Relaxed structures from a DFT study of these cases:
- (1,3-cyclohexadiene)(p-cymene)ruthenium adsorbed on bare Co(0001)
- the reaction Ru(cymene)(chd) → Ru(cymene)* + chd* (Ru(cymene)(chd) = (1,3-cyclohexadiene)(p-cymene)ruthenium) on bare Co(0001)

They can include metastable forms and reference structures, such as a clean host or a free molecule. Learned potentials proposed many of the starting structures, and made any amorphous part.

A slab (C16Co112H22Ru, net moment 200.6 μB), relaxed in r2SCAN+rVV10 with the first 56 atoms held:
151
Lattice="13.0347 0 0 -6.5174 11.2884 0 0 0 27.5" pbc="T T F"
Co 3.724 0.538 6
Co 10.242 0.538 6
Co -0.466 1.344 6
Co 6.052 1.344 6
Co 1.862 2.15 6
Co 8.38 2.15 6
Co 4.19 2.956 6
Co 10.707 2.956 6
Co 0 3.763 6
Co 6.517 3.763 6
Co 2.328 4.569 6
Co 8.845 4.569 6
Co -1.862 5.375 6
Co 4.655 5.375 6
Co 0.466 6.182 6
Co 6.983 6.182 6
Co -3.724 6.988 6
Co 2.793 6.988 6
Co -1.397 7.794 6
Co 5.121 7.794 6
Co 0.931 8.601 6
Co 7.448 8.601 6
Co -3.259 9.407 6
Co 3.259 9.407 6
Co -0.931 10.213 6
Co 5.586 10.213 6
Co -5.121 11.02 6
Co 1.397 11.02 6
Co 5.121 0.269 8.001
Co 11.638 0.269 8.001
Co 0.931 1.075 8.001
Co 7.448 1.075 8.001
Co 3.259 1.881 8.001
Co 9.776 1.881 8.001
Co -0.931 2.688 8.001
Co 5.586 2.688 8.001
Co 1.397 3.494 8.001
Co 7.914 3.494 8.001
Co 3.724 4.3 8.001
Co 10.242 4.3 8.001
Co -0.466 5.107 8.001
Co 6.052 5.107 8.001
Co 1.862 5.913 8.001
Co 8.38 5.913 8.001
Co -2.328 6.719 8.001
Co 4.19 6.719 8.001
Co 0 7.526 8.001
Co 6.517 7.526 8.001
Co -4.19 8.332 8.001
Co 2.328 8.332 8.001
Co -1.862 9.138 8.001
Co 4.655 9.138 8.001
Co 0.466 9.945 8.001
Co 6.983 9.945 8.001
Co -3.724 10.751 8.001
Co 2.793 10.751 8.001
Co 8.839 4.567 10.046
Co 2.8 6.971 10.031
Co 7.446 8.596 10.045
Co -3.265 9.405 10.048
Co -0.941 10.219 10.044
Co 3.72 0.544 10.06
Co 10.249 0.541 10.057
Co 6.058 1.342 10.06
Co -0.459 1.361 10.118
Co 1.844 2.148 10.113
Co 8.374 2.15 10.052
Co 4.185 2.947 10.058
Co 10.73 2.956 10.075
Co 0.007 3.749 10.135
Co 6.511 3.764 10.058
Co 2.309 4.547 10.075
Co -1.856 5.377 10.055
Co 4.656 5.375 10.051
Co 0.461 6.187 10.069
Co 6.978 6.182 10.06
Co -3.726 6.984 10.052
Co -1.394 7.8 10.056
Co 5.113 7.8 10.069
Co 0.929 8.609 10.063
Co 3.253 9.415 10.067
Co 5.576 10.215 10.061
Co -5.134 11.041 10.073
Co 1.4 11.014 10.074
Co 6.98 9.9 11.946
Co 11.631 0.239 12.012
Co 5.116 0.274 11.971
Co 7.444 1.066 12.002
Co 3.288 1.885 12.02
Co 9.745 1.896 11.953
Co 5.592 2.686 11.977
Co 7.905 3.495 11.978
Co 3.752 4.319 11.955
Co 10.206 4.322 11.952
Co 6.06 5.105 11.988
Co -0.483 5.152 12.006
Co 1.879 5.922 11.963
Co 8.367 5.919 11.981
Co -2.337 6.742 11.961
Co 4.2 6.714 11.992
Co 0.015 7.55 12.011
Co 6.509 7.517 11.986
Co -4.192 8.319 11.976
Co 2.35 8.275 11.974
Co -1.865 9.134 11.973
Co 4.639 9.128 12.015
Co 0.417 9.946 12.016
Co -3.708 10.724 11.957
Co 2.819 10.772 12.028
Co 0.951 1.015 12.119
Co -0.995 2.698 12.141
Co 1.431 3.518 12.122
Ru 1.877 9.511 13.927
C -0.392 1.19 13.965
C 1.843 2.165 13.981
H -0.615 5.721 14.041
C 1.029 0.977 14.108
H 12.004 0.327 14.189
H 2.904 2.058 14.235
C -0.972 2.49 14.212
C 1.272 3.478 14.168
C -0.146 3.634 14.323
H 1.928 4.26 14.528
H 10.225 4.525 14.454
H 11.037 2.53 14.556
H -5.555 10.171 14.625
H -3.923 10.854 14.58
H 6.036 0.522 14.688
H 8.125 1.469 14.666
C -0.695 4.951 14.847
C -4.965 11.066 14.844
H -0.721 9.374 15.095
H 10.149 0.119 15.198
C -2.16 4.898 15.255
C 0.22 9.884 15.287
C 2.633 11.006 15.332
C 6.653 0.09 15.486
C 8.049 0.742 15.485
H -2.508 5.904 15.496
H 1.15 5.788 15.684
C 1.24 9.141 15.95
H -5.009 11.247 15.926
C 0.151 5.491 16.005
C 2.528 9.741 15.974
H -2.301 4.266 16.137
H 1.108 8.113 16.263
H 3.394 9.176 16.297
H 6.131 0.296 16.43
H 8.213 1.306 16.413
H -0.34 6.369 16.428
H 0.248 4.741 16.795

A slab (C16Co112H22Ru, net moment 200.4 μB), relaxed in r2SCAN+rVV10 with the first 56 atoms held:
151
Lattice="13.0347 0 0 -6.5174 11.2884 0 0 0 27.5" pbc="T T F"
Co 3.724 0.538 6
Co 10.242 0.538 6
Co -0.466 1.344 6
Co 6.052 1.344 6
Co 1.862 2.15 6
Co 8.38 2.15 6
Co 4.19 2.956 6
Co 10.707 2.956 6
Co 0 3.763 6
Co 6.517 3.763 6
Co 2.328 4.569 6
Co 8.845 4.569 6
Co -1.862 5.375 6
Co 4.655 5.375 6
Co 0.466 6.182 6
Co 6.983 6.182 6
Co -3.724 6.988 6
Co 2.793 6.988 6
Co -1.397 7.794 6
Co 5.121 7.794 6
Co 0.931 8.601 6
Co 7.448 8.601 6
Co -3.259 9.407 6
Co 3.259 9.407 6
Co -0.931 10.213 6
Co 5.586 10.213 6
Co -5.121 11.02 6
Co 1.397 11.02 6
Co 5.121 0.269 8.001
Co 11.638 0.269 8.001
Co 0.931 1.075 8.001
Co 7.448 1.075 8.001
Co 3.259 1.881 8.001
Co 9.776 1.881 8.001
Co -0.931 2.688 8.001
Co 5.586 2.688 8.001
Co 1.397 3.494 8.001
Co 7.914 3.494 8.001
Co 3.724 4.3 8.001
Co 10.242 4.3 8.001
Co -0.466 5.107 8.001
Co 6.052 5.107 8.001
Co 1.862 5.913 8.001
Co 8.38 5.913 8.001
Co -2.328 6.719 8.001
Co 4.19 6.719 8.001
Co 0 7.526 8.001
Co 6.517 7.526 8.001
Co -4.19 8.332 8.001
Co 2.328 8.332 8.001
Co -1.862 9.138 8.001
Co 4.655 9.138 8.001
Co 0.466 9.945 8.001
Co 6.983 9.945 8.001
Co -3.724 10.751 8.001
Co 2.793 10.751 8.001
Co -0.439 1.357 10.039
Co 6.515 3.754 10.048
Co 2.332 4.566 10.046
Co 4.663 5.37 10.042
Co 2.793 6.989 10.036
Co 5.12 7.799 10.042
Co 0.927 8.595 10.047
Co 3.722 0.533 10.066
Co 10.222 0.553 10.089
Co 6.059 1.335 10.06
Co 1.865 2.134 10.101
Co 8.402 2.143 10.098
Co 4.187 2.943 10.069
Co 10.697 2.928 10.093
Co 0.013 3.77 10.069
Co 8.845 4.572 10.053
Co -1.863 5.366 10.07
Co 0.457 6.178 10.064
Co 6.981 6.184 10.051
Co -3.731 6.996 10.054
Co -1.403 7.797 10.056
Co 7.441 8.617 10.059
Co -3.266 9.419 10.067
Co 3.262 9.421 10.061
Co -0.931 10.213 10.065
Co 5.583 10.216 10.058
Co -5.13 11.035 10.127
Co 1.398 11.01 10.067
Co 11.648 0.305 11.929
Co 4.192 6.71 11.941
Co 5.134 0.252 12.016
Co 7.453 1.055 11.978
Co -0.917 2.725 11.977
Co 5.598 2.683 11.978
Co 1.479 3.502 11.998
Co 7.879 3.49 11.965
Co 3.763 4.305 11.961
Co 10.184 4.324 11.996
Co -0.469 5.104 12.023
Co 6.055 5.115 11.981
Co 1.875 5.918 11.959
Co 8.364 5.932 11.971
Co -2.341 6.733 11.972
Co -0.002 7.515 11.983
Co 6.515 7.532 11.956
Co -4.2 8.343 11.98
Co 2.314 8.329 11.953
Co -1.855 9.12 11.984
Co 4.632 9.115 12.009
Co 0.467 9.932 11.975
Co 6.987 9.962 12.049
Co -3.731 10.727 12.044
Co 2.811 10.743 12.04
Co 3.297 1.854 12.057
Co 0.908 1.135 12.163
Co 9.768 1.88 12.256
H 3.776 0.492 13.062
C -1.006 3.426 13.833
C 1.259 2.365 13.878
C 10.588 3.254 13.888
H 1.61 3.424 13.941
H 9.999 4.191 13.98
C -0.179 2.258 14.065
H -0.592 4.419 14.08
Ru 4.932 10.47 14.098
H 3.87 7.723 14.206
H 7.695 0.471 14.344
H 8.037 2.982 14.414
H 1.889 1.751 14.519
C 9.967 2.092 14.452
H 6.397 8.001 14.515
C 4.29 8.512 14.825
C 12.265 1.182 14.855
C 5.686 8.643 15.027
C 10.868 1.134 15.086
C 8.597 2.312 15.086
H 2.457 9.565 15.188
C 7.774 1.047 15.275
C 3.506 9.516 15.468
H -0.093 0.81 15.614
H 6.763 1.297 15.603
C 6.084 9.74 15.833
H 7.147 9.97 15.838
H 8.22 0.392 16.027
H 10.516 0.747 16.032
H 9.293 3.985 16.311
C 8.756 3.042 16.428
H 7.774 3.259 16.854
C 3.828 9.805 16.923
H 9.304 2.426 17.146
C 5.329 10.075 17.098
H 3.234 10.646 17.291
H 5.505 11.124 17.36
H 3.515 8.942 17.522
H 5.74 9.494 17.932

A slab (C16Co112H22Ru, net moment 201.2 μB), relaxed in r2SCAN+rVV10 with the first 56 atoms held:
151
Lattice="13.0347 0 0 -6.5174 11.2884 0 0 0 27.5" pbc="T T F"
Co 3.724 0.538 6
Co 10.242 0.538 6
Co -0.466 1.344 6
Co 6.052 1.344 6
Co 1.862 2.15 6
Co 8.38 2.15 6
Co 4.19 2.956 6
Co 10.707 2.956 6
Co 0 3.763 6
Co 6.517 3.763 6
Co 2.328 4.569 6
Co 8.845 4.569 6
Co -1.862 5.375 6
Co 4.655 5.375 6
Co 0.466 6.182 6
Co 6.983 6.182 6
Co -3.724 6.988 6
Co 2.793 6.988 6
Co -1.397 7.794 6
Co 5.121 7.794 6
Co 0.931 8.601 6
Co 7.448 8.601 6
Co -3.259 9.407 6
Co 3.259 9.407 6
Co -0.931 10.213 6
Co 5.586 10.213 6
Co -5.121 11.02 6
Co 1.397 11.02 6
Co 5.121 0.269 8.001
Co 11.638 0.269 8.001
Co 0.931 1.075 8.001
Co 7.448 1.075 8.001
Co 3.259 1.881 8.001
Co 9.776 1.881 8.001
Co -0.931 2.688 8.001
Co 5.586 2.688 8.001
Co 1.397 3.494 8.001
Co 7.914 3.494 8.001
Co 3.724 4.3 8.001
Co 10.242 4.3 8.001
Co -0.466 5.107 8.001
Co 6.052 5.107 8.001
Co 1.862 5.913 8.001
Co 8.38 5.913 8.001
Co -2.328 6.719 8.001
Co 4.19 6.719 8.001
Co 0 7.526 8.001
Co 6.517 7.526 8.001
Co -4.19 8.332 8.001
Co 2.328 8.332 8.001
Co -1.862 9.138 8.001
Co 4.655 9.138 8.001
Co 0.466 9.945 8.001
Co 6.983 9.945 8.001
Co -3.724 10.751 8.001
Co 2.793 10.751 8.001
Co 0.471 6.17 10.036
Co -3.267 9.404 10.025
Co 1.405 11.027 10.045
Co 3.731 0.534 10.051
Co 10.251 0.535 10.069
Co -0.476 1.344 10.066
Co 6.05 1.338 10.064
Co 1.859 2.138 10.054
Co 8.379 2.152 10.059
Co 4.191 2.95 10.06
Co 10.703 2.964 10.059
Co 0.003 3.764 10.053
Co 6.519 3.759 10.062
Co 2.332 4.562 10.061
Co 8.842 4.571 10.064
Co -1.866 5.384 10.067
Co 4.656 5.366 10.054
Co 6.983 6.186 10.057
Co -3.718 6.986 10.061
Co 2.79 6.99 10.061
Co -1.388 7.798 10.078
Co 5.115 7.794 10.063
Co 0.923 8.606 10.078
Co 7.442 8.617 10.08
Co 3.266 9.4 10.069
Co -0.921 10.206 10.081
Co 5.585 10.213 10.135
Co -5.138 11.002 10.076
Co 5.129 0.247 12.019
Co 0.936 1.075 11.971
Co 7.456 1.093 11.982
Co 3.264 1.868 11.973
Co 9.774 1.894 11.983
Co -0.934 2.723 11.973
Co 5.593 2.678 11.983
Co 1.401 3.488 11.983
Co 7.915 3.503 11.993
Co 3.729 4.28 11.99
Co 10.243 4.314 11.988
Co -0.466 5.1 11.978
Co 6.052 5.097 11.981
Co 1.875 5.893 11.978
Co 8.386 5.92 11.982
Co -2.315 6.74 12.04
Co 4.174 6.679 11.969
Co 0.029 7.45 12.017
Co 6.525 7.513 11.973
Co -4.208 8.338 11.973
Co 2.307 8.326 12.015
Co 4.632 9.077 12.038
Co -1.949 9.157 12.009
Co 0.518 9.995 12.045
Co -3.742 10.752 11.952
Co 2.809 10.756 11.971
Co 11.645 0.329 12.052
Co 6.93 9.95 12.186
H 11.754 0.154 13.941
Ru -0.532 8.832 13.882
H 4.804 9.157 13.871
C 5.906 9.41 13.9
C 6.176 10.829 13.914
H -4.799 11.223 14.464
H 4.036 0.649 14.577
H 6.614 7.466 14.679
C 6.631 8.541 14.841
C 0.717 0.051 14.89
H 6.504 0.831 15.02
H 0.577 1.122 15.062
H -1.049 5.39 15.07
H 0.709 5.549 15.065
C 4.439 0.998 15.534
H 4.479 2.087 15.49
H 1.784 7.743 15.469
H 1.551 10.221 15.54
C -0.203 5.855 15.58
H -2.508 7.347 15.595
C -0.34 7.344 15.597
C -1.618 7.964 15.646
C 0.802 8.187 15.572
C 0.668 9.597 15.609
C -1.752 9.374 15.7
H -2.744 9.804 15.692
C -0.609 10.217 15.698
C 5.829 0.435 15.791
C 7.22 9.065 15.927
C -5.845 10.542 16.197
H 3.742 0.72 16.331
H -0.166 5.47 16.604
H 7.693 8.41 16.651
H -5.006 10.836 16.834
H 6.28 10.79 16.763
C 6.349 0.891 17.16
H 6.345 1.981 17.217
H 7.367 0.544 17.342
H 5.711 0.505 17.96

A slab (C16Co112H22Ru, net moment 201.1 μB), relaxed in r2SCAN+rVV10 with the first 56 atoms held:
151
Lattice="13.0347 0 0 -6.5174 11.2884 0 0 0 27.5" pbc="T T F"
Co 3.724 0.538 6
Co 10.242 0.538 6
Co -0.466 1.344 6
Co 6.052 1.344 6
Co 1.862 2.15 6
Co 8.38 2.15 6
Co 4.19 2.956 6
Co 10.707 2.956 6
Co 0 3.763 6
Co 6.517 3.763 6
Co 2.328 4.569 6
Co 8.845 4.569 6
Co -1.862 5.375 6
Co 4.655 5.375 6
Co 0.466 6.182 6
Co 6.983 6.182 6
Co -3.724 6.988 6
Co 2.793 6.988 6
Co -1.397 7.794 6
Co 5.121 7.794 6
Co 0.931 8.601 6
Co 7.448 8.601 6
Co -3.259 9.407 6
Co 3.259 9.407 6
Co -0.931 10.213 6
Co 5.586 10.213 6
Co -5.121 11.02 6
Co 1.397 11.02 6
Co 5.121 0.269 8.001
Co 11.638 0.269 8.001
Co 0.931 1.075 8.001
Co 7.448 1.075 8.001
Co 3.259 1.881 8.001
Co 9.776 1.881 8.001
Co -0.931 2.688 8.001
Co 5.586 2.688 8.001
Co 1.397 3.494 8.001
Co 7.914 3.494 8.001
Co 3.724 4.3 8.001
Co 10.242 4.3 8.001
Co -0.466 5.107 8.001
Co 6.052 5.107 8.001
Co 1.862 5.913 8.001
Co 8.38 5.913 8.001
Co -2.328 6.719 8.001
Co 4.19 6.719 8.001
Co 0 7.526 8.001
Co 6.517 7.526 8.001
Co -4.19 8.332 8.001
Co 2.328 8.332 8.001
Co -1.862 9.138 8.001
Co 4.655 9.138 8.001
Co 0.466 9.945 8.001
Co 6.983 9.945 8.001
Co -3.724 10.751 8.001
Co 2.793 10.751 8.001
Co 3.727 0.544 10.03
Co 10.717 2.945 10.046
Co -1.854 5.376 10.046
Co -3.731 6.966 10.039
Co 2.788 6.99 10.049
Co 5.123 7.798 10.05
Co 5.57 10.218 10.038
Co 10.234 0.538 10.057
Co -0.457 1.34 10.062
Co 6.05 1.354 10.057
Co 1.85 2.147 10.056
Co 8.373 2.173 10.083
Co 4.19 2.968 10.067
Co 0.004 3.765 10.06
Co 6.535 3.776 10.132
Co 2.333 4.571 10.063
Co 8.844 4.557 10.082
Co 4.67 5.373 10.084
Co 0.465 6.186 10.059
Co 6.97 6.173 10.097
Co -1.4 7.801 10.061
Co 0.925 8.603 10.06
Co 7.45 8.605 10.075
Co -3.273 9.403 10.077
Co 3.25 9.41 10.061
Co -0.937 10.204 10.058
Co -5.121 11.006 10.08
Co 1.39 11.023 10.054
Co 10.309 4.286 11.947
Co 5.132 0.252 11.955
Co 11.625 0.279 11.976
Co 0.933 1.049 12.03
Co 7.457 1.076 11.972
Co 3.231 1.883 11.951
Co 9.788 1.878 11.98
Co -0.912 2.673 11.981
Co 5.558 2.654 12.001
Co 1.404 3.492 11.983
Co 3.72 4.319 12.015
Co -0.445 5.104 11.989
Co 1.856 5.919 11.982
Co 8.393 5.88 12.001
Co -2.308 6.707 11.966
Co 4.163 6.764 11.952
Co -0.007 7.53 11.983
Co 6.51 7.559 12.015
Co -4.172 8.25 12.025
Co 2.31 8.342 11.986
Co -1.887 9.132 12.024
Co 4.629 9.143 11.973
Co 0.453 9.946 11.986
Co 6.899 9.955 12.031
Co -3.674 10.801 12.013
Co 2.781 10.756 11.988
Co 5.996 5.104 12.136
Co 7.971 3.474 12.154
H 5.314 2.213 13.812
C 7.75 4.877 13.925
Ru -4.659 9.681 13.887
H 8.561 5.625 14.022
C 5.322 4.44 14.088
C 6.395 5.373 14.092
C 8.056 3.504 14.205
H 4.348 4.834 14.379
H 6.246 6.412 14.38
H 9.089 3.295 14.477
C 5.591 3.013 14.552
H 4.797 10.454 14.655
H -0.133 1.11 14.887
H 7.227 1.688 15.016
C 7.022 2.762 15.017
H -1.406 8.381 15.055
H -2.493 7.007 15.243
H 2.342 0.965 15.349
H -2.228 10.709 15.342
H 4.886 2.787 15.363
H 10.615 0.561 15.466
C -3.225 10.314 15.501
C -4.334 11.193 15.507
C -3.402 8.912 15.638
C 4.856 11.069 15.559
C 12.747 0.412 15.722
C -2.229 7.984 15.651
C -5.664 10.71 15.668
H 8.141 7.356 15.827
C -4.729 8.425 15.763
H 6.195 8.899 15.846
C 7.194 9.309 15.783
H 7.116 3.106 16.058
H 4.593 10.449 16.421
H -1.873 7.841 16.676
C -0.211 1.21 17.028
H -0.997 1.967 17.049
H 0.75 1.717 17.137
H 12.687 0.552 17.89

A slab (C16Co112H22Ru, net moment 201.4 μB), relaxed in r2SCAN+rVV10 with the first 56 atoms held:
151
Lattice="13.0347 0 0 -6.5174 11.2884 0 0 0 27.5" pbc="T T F"
Co 3.724 0.537 6
Co 10.242 0.537 6
Co -0.466 1.344 6
Co 6.052 1.344 6
Co 1.862 2.15 6
Co 8.38 2.15 6
Co 4.19 2.957 6
Co 10.707 2.957 6
Co 0 3.763 6
Co 6.517 3.763 6
Co 2.328 4.569 6
Co 8.845 4.569 6
Co -1.862 5.375 6
Co 4.655 5.375 6
Co 0.465 6.182 6
Co 6.983 6.182 6
Co -3.724 6.988 6
Co 2.793 6.988 6
Co -1.397 7.794 6
Co 5.121 7.794 6
Co 0.931 8.601 6
Co 7.448 8.601 6
Co -3.259 9.407 6
Co 3.259 9.407 6
Co -0.931 10.213 6
Co 5.586 10.213 6
Co -5.121 11.02 6
Co 1.397 11.02 6
Co 5.121 0.269 8.001
Co 11.638 0.269 8.001
Co 0.931 1.075 8.001
Co 7.448 1.075 8.001
Co 3.259 1.881 8.001
Co 9.776 1.881 8.001
Co -0.931 2.688 8.001
Co 5.586 2.688 8.001
Co 1.397 3.494 8.001
Co 7.914 3.494 8.001
Co 3.724 4.3 8.001
Co 10.242 4.3 8.001
Co -0.465 5.107 8.001
Co 6.052 5.107 8.001
Co 1.862 5.913 8.001
Co 8.38 5.913 8.001
Co -2.328 6.719 8.001
Co 4.19 6.719 8.001
Co 0 7.526 8.001
Co 6.517 7.526 8.001
Co -4.19 8.332 8.001
Co 2.328 8.332 8.001
Co -1.862 9.138 8.001
Co 4.655 9.138 8.001
Co 0.466 9.945 8.001
Co 6.983 9.945 8.001
Co -3.724 10.751 8.001
Co 2.793 10.751 8.001
Co 3.72 0.524 10.049
Co 6.054 1.364 10.043
Co 1.86 2.145 10.049
Co 0 3.768 10.05
Co 2.321 4.567 10.043
Co -1.869 5.367 10.045
Co 4.652 5.367 10.049
Co 5.13 7.791 10.049
Co 3.243 9.398 10.049
Co -0.897 10.226 10.032
Co 10.24 0.533 10.052
Co -0.469 1.35 10.054
Co 8.387 2.15 10.051
Co 4.186 2.954 10.053
Co 10.707 2.953 10.063
Co 6.521 3.77 10.055
Co 8.849 4.572 10.054
Co 0.45 6.215 10.097
Co 6.983 6.193 10.06
Co -3.721 7.009 10.084
Co 2.785 6.993 10.051
Co -1.383 7.787 10.104
Co 7.456 8.608 10.104
Co -3.278 9.393 10.067
Co 5.606 10.211 10.066
Co -5.135 11.006 10.089
Co 1.384 11.008 10.086
Co 0.9 8.602 10.156
Co 4.635 9.15 11.93
Co -1.828 9.226 11.938
Co 5.125 0.309 11.95
Co 11.64 0.273 11.97
Co 0.921 1.079 11.973
Co 7.446 1.109 11.96
Co 3.25 1.89 11.97
Co 9.774 1.888 11.99
Co -0.934 2.689 11.983
Co 5.581 2.705 11.975
Co 1.39 3.482 11.969
Co 7.913 3.493 11.981
Co 3.727 4.291 11.974
Co 10.239 4.287 11.989
Co -0.477 5.099 11.97
Co 6.054 5.102 11.977
Co 1.868 5.868 11.952
Co 8.392 5.882 11.963
Co -2.289 6.678 12.018
Co 4.198 6.696 11.951
Co 6.484 7.516 12.016
Co 2.356 8.293 12.014
Co -3.709 10.771 11.994
Co 2.801 10.773 11.967
Co -4.189 8.29 12.135
Co 6.981 9.958 12.123
Co 0.472 9.993 12.151
Co 0.01 7.499 12.301
C 7.324 8.524 13.825
H 6.424 7.854 13.885
H 2.425 8.116 13.891
Ru -2.374 8.238 13.955
C 1.352 8.429 13.959
C 1.139 9.839 14.215
C 7.058 9.9 14.155
H 2.013 10.491 14.224
H -4.036 10.875 14.222
H 1.88 5.801 14.291
H 8.421 6.763 14.41
C -4.504 7.847 14.384
H 4.451 0.818 14.513
H 6.977 1.023 14.542
C 0.487 7.451 14.544
H 6.044 10.125 14.479
H 0.253 5.311 14.782
C 1.011 6.087 14.898
C -0.013 10.282 14.87
C -4.885 10.644 14.888
H 1.262 0.318 15.248
C 6.442 0.438 15.305
C -0.651 7.92 15.273
C 5.034 1.005 15.421
C -0.941 9.318 15.369
C -3.817 8.46 15.503
H 5.077 2.086 15.566
H 1.335 6.091 15.947
H -1.083 7.235 16
C -4.331 9.778 16.02
H -1.613 9.654 16.148
H 4.496 0.576 16.27
H -3.517 7.762 16.288
H 8.237 0.27 16.54
C 7.201 0.603 16.63
H -3.557 10.328 16.565
H -5.132 9.581 16.749
H 7.204 1.653 16.929
H 6.723 0.023 17.423
